Calculated properties

At the PET-OMat-S (machine-learned potential) level, HfNbGa4 (space group Pmmm) shows a lowest Γ-point phonon frequency excluding acoustic modes (imaginary reported as negative) of 38.04 cm⁻¹.
At the PBE level, AlN (under uniaxial strain of -0.75% in the [11-20] direction) shows a lowest Γ-point phonon frequency excluding acoustic modes (imaginary reported as negative) of 235.0 cm⁻¹ and an average electronic part of the relative permittivity of 4.536. In the lab, unstrained AlN (P63mc) shows an electronic permittivity of 4.6.
At the SevenNet-0 (machine-learned potential) level, Ta2Nb2MoRuN6 (space group P-6) shows a lowest Γ-point phonon frequency excluding acoustic modes (imaginary reported as negative) of -73.41 cm⁻¹.
At the AM05 level, CsPbBr2Cl (space group P4/mmm) (+2% (110) biaxial strain, out-of-plane dimension fixed) shows a lowest Γ-point phonon frequency excluding acoustic modes (imaginary reported as negative) of -34.45 cm⁻¹.
At the PBE+D3(BJ) level, MgGeN2 (space group P3m1) (biaxial ε_∥ = -0.75%, (0001) plane) shows a lowest Γ-point phonon frequency excluding acoustic modes (imaginary reported as negative) of 152.2 cm⁻¹.
According to LDA, alpha-LiAlO2 (space group R-3m) (biaxial ε_∥ = -0.5%, (11-20) plane) has a lowest Γ-point phonon frequency excluding acoustic modes (imaginary reported as negative) of 271.7 cm⁻¹, an average electronic part of the relative permittivity of 3.084 and a directionally averaged long-wavelength refractive index of 1.756. In the lab, unstrained LiAlO2 (phase not stated) shows a refractive index of 1.624 (at 589 nm, in the basal plane).
At the PBEsol level, Pb2SnS3 (space group Immm) shows a lowest Γ-point phonon frequency excluding acoustic modes (imaginary reported as negative) of -55.06 cm⁻¹.
At the PBE level, YGaAl2N4 (space group P-42m) shows a lowest Γ-point phonon frequency excluding acoustic modes (imaginary reported as negative) of 167.3 cm⁻¹.
According to MACE-MPA-0 (machine-learned potential), Tl2CO3 (space group P6_3/mcm) has a lowest Γ-point phonon frequency excluding acoustic modes (imaginary reported as negative) of -30.48 cm⁻¹.
At the PET-MAD-S 1.6 (machine-learned potential) level, In4Ga2Sb3As3 (space group Cm) shows a lowest Γ-point phonon frequency excluding acoustic modes (imaginary reported as negative) of 37.78 cm⁻¹.
According to PET-OMat-S (machine-learned potential), W3Re (space group P4/mmm) has a lowest Γ-point phonon frequency excluding acoustic modes (imaginary reported as negative) of 59.30 cm⁻¹.
According to PET-OMat-S (machine-learned potential), PdCo3 (space group Pmmm) has a lowest Γ-point phonon frequency excluding acoustic modes (imaginary reported as negative) of 116.2 cm⁻¹.
At the rVV10 level, cubic WO3 (biaxial ε_∥ = +1.5%, (110) plane) shows a lowest Γ-point phonon frequency excluding acoustic modes (imaginary reported as negative) of -325.2 cm⁻¹.
At the r2SCAN+D3(BJ) level, rutile (TiO2) (biaxial ε_∥ = +0.5%, (001) plane) shows a lowest Γ-point phonon frequency excluding acoustic modes (imaginary reported as negative) of 82.73 cm⁻¹, an average electronic part of the relative permittivity of 6.971, a directionally averaged long-wavelength refractive index of 2.640 and an optical birefringence (extraordinary minus ordinary) of 0.235. As measured, unstrained TiO2 (rutile, P42/mnm) has an electronic permittivity of 7.37 (weighted mean over directions), a refractive index of 2.71 (pigment) and a size of the birefringence of 0.287 (mean value).
According to r2SCAN, a freestanding sheet of B2PN (in-plane strain: -1.5%, biaxial) has a lowest Γ-point phonon frequency excluding acoustic modes (imaginary reported as negative) of 24.52 cm⁻¹.
According to PBE, CaHfO3 (space group Pm-3m) (in the unit cell of SrHfO3) has a lowest Γ-point phonon frequency excluding acoustic modes (imaginary reported as negative) of -156.9 cm⁻¹, an average electronic part of the relative permittivity of 4.432, a directionally averaged long-wavelength refractive index of 2.105 and an optical birefringence (extraordinary minus ordinary) of 0.000.